Computed values

* Ge3N2O3 (space group Cmc2_1, orthorhombic): PBE+D3 m_h* (harmonic average over directions) 0.968 m_e
* SnS2 (space group Fd-3m, cubic): PBEsol minimum optical phonon frequency ω_min at the Γ point (imaginary modes negative) 57.52 cm⁻¹, double refraction (n_e − n_o) 0.000; vs experimental value: SnS2 (CdI2 type, P-3m1): size of the birefringence 0.69 (single crystal, at 690 nm)
* Al2AsN (space group P4/mmm, tetragonal), -4.5% uniaxial strain parallel to [100]: LDA c 4.744 Å, mass per unit volume 4.560 g/cm^3, average nearest-neighbor distance ⟨d_NN⟩ 2.344 Å, minimum first-shell distance around N 2.344 Å, longest N–neighbour distance in the first coordination sphere 2.372 Å, average transverse strain 1.100 %
* CsLiCrO4 (space group F-43m, cubic), biaxial ε_∥ = +3%, (111) plane: r2SCAN+rVV10 strain energy E_s 7.614 meV/atom, average in-plane normal stress (+ tensile, − compressive) 2.099 GPa
* InGa3Te2Se2 (space group P3m1, trigonal), +2% uniaxial strain parallel to [0001]: HSE06@PBE computed bandgap 0.52 eV
* RuCoNiSi6 (space group Imm2), at 4 GPa: PBEsol V/N 13.2 Å³ per atom
* K3BiCl6 (space group Fm-3m, cubic): rSCAN computed bandgap 4.47 eV
* Ga4PSb3 (space group Pmm2, orthorhombic), in the In4PSb3 lattice: r²SCAN N(E) within ~0.2 eV of E_F 0.025 states/eV per atom, isotropic shear modulus μ (Hill approximation) 25.63 GPa, VRH-averaged elastic modulus E 51.73 GPa, ν_H 0.009, polycrystalline longitudinal elastic wave velocity v_l 3.472 km s⁻¹, aggregate shear-wave velocity V_S 2.444 km s⁻¹
* HfZrN2 (space group P4/mmm), -2% uniaxial strain along [100]: SevenNet-0 (machine-learned potential) minimum optical phonon frequency ω_min at the Γ point (imaginary modes negative) -68.33 cm⁻¹
* SrSnO3 (space group Pm-3m, cubic), in the SrTiO3 lattice: PET-OMat-S (machine-learned potential) (remark: without LO-TO splitting) highest phonon wavenumber at q = 0 (without LO–TO splitting) 842 cm⁻¹
* Sn2Ge2SeTe3 (space group Cm, monoclinic), +1.6% uniaxial strain parallel to [001]: LDA (remark: doubtful) m_h* (harmonic average over directions) 0.104 m_e
* CoCu (space group Pm-3m, cubic): EAM (force field) (remark: without LO-TO splitting) highest phonon wavenumber at q = 0 (without LO–TO splitting) 260 cm⁻¹
* perovskite BaZrS3 (space group Pnma), -4.5% biaxial strain in the (010) plane: PET-OMat-S (machine-learned potential) strain energy E_s 35.87 meV/atom, average in-plane normal stress (+ tensile, − compressive) -4.480 GPa
* TaSnS3Se (space group P3m1, trigonal): LAK (remark: doubtful: it includes the strain energy of another functional's geometry) E_f -0.53 eV/atom
* BaAg2GeS4 (space group I-42m, tetragonal), biaxial ε_∥ = +1%, (001) plane: PBE m_h* (harmonic average over directions) 0.539 m_e, strain energy E_s 1.131 meV/atom, average in-plane normal stress (+ tensile, − compressive) 0.740 GPa
* Mn3CoNi4 (space group Cmmm, orthorhombic): LDA N(E) within ~0.2 eV of E_F 1.132 states/eV per atom, spin polarisation of the electronic states near the Fermi level -14.58 %, maximum site-projected spin moment 3.187 μ_B
* ScAlAs2 (space group P4/mmm, tetragonal): PBE E_f -0.71 eV/atom
* TaVSe5 (space group I4mm, tetragonal): PBEsol magnetic moment per atom 0.02 μB/atom
* Cd3Hg3S4Se2 (space group Cm, monoclinic), -1.6% uniaxial strain parallel to [100]: PBEsol V/N 26.1 Å³ per atom
* Ag2PdBr4 (space group P4/mmm), on the lattice of K2PdBr4: PBE computed E_g^dir 0.764 eV
* Ti3VO8 (space group Cmmm, orthorhombic), biaxial ε_∥ = -1.2%, (001) plane: PBEsol cell parameter a 6.383 Å, b lattice parameter 6.415 Å, c 5.880 Å, mass per unit volume 4.449 g/cm^3, average nearest-neighbor distance ⟨d_NN⟩ 1.920 Å, minimum first-shell distance around V 1.905 Å
* Co4GeSi3 (space group Pm, monoclinic): PBEsol V/N 11.6 Å³ per atom
* ZrRuNiSi2 (space group I-4m2): PBE basal-plane ρλ 15.88 10⁻¹⁶ Ω m², (ρλ)_c 8.938 10⁻¹⁶ Ω m², ν_H 0.284, polycrystalline longitudinal elastic wave velocity v_l 6.634 km s⁻¹, aggregate shear-wave velocity V_S 3.643 km s⁻¹, Debye temperature from elastic constants 493.6 K
* YGeSbTe4 (space group I-4m2, tetragonal): r²SCAN E_f -0.54 eV/atom
* W2MoSi6 (space group C222, orthorhombic): PBEsol longest Si–neighbour distance in the first coordination sphere 2.672 Å
* Zr3O (space group P6_322, hexagonal): PBE N(E) within ~0.2 eV of E_F 0.696 states/eV per atom
* Al3Ga3N4As2 (space group Amm2, orthorhombic): PBEsol V/N 14.8 Å³ per atom
* Mg3Mn3In2 (space group C2): PBE maximum site-projected spin moment 3.300 μ_B
* Sc3AlGaN5 (space group Imm2, orthorhombic), biaxial ε_∥ = +1.5%, (010) plane: PBE strain energy E_s 5.769 meV/atom, average in-plane normal stress (+ tensile, − compressive) 5.620 GPa
* CrGeTe3 (space group R-3, rhombohedral), in the CrSiTe3 lattice: rev-vdW-DF2 average nearest-neighbor distance ⟨d_NN⟩ 2.599 Å, average of the 4 shortest interatomic distances from the Ge site 2.562 Å
* Sr2NbSnO6 (space group P4/m, tetragonal): PW91 N(E) within ~0.2 eV of E_F 0.329 states/eV per atom
* gamma-TiH (space group P42/mmc), +2.4% biaxial strain in the (001) plane: r²SCAN N(E) within ~0.2 eV of E_F 0.521 states/eV per atom, mean Fermi speed 2.785 10⁵ m/s, strain energy E_s 6.277 meV/atom, average in-plane normal stress (+ tensile, − compressive) 4.266 GPa